tetragonal Pt2NiGa (space group P4/mmm), +6.75% shear strain between [001] and [100] by HSE12s (remark: doubtful) -> τ 6.185 GPa
hexagonal Mo2Ru3Ni (space group P-6m2), +4.5% shear strain between [11-20] and [1-100] by HISS (remark: doubtful) -> τ 4.933 GPa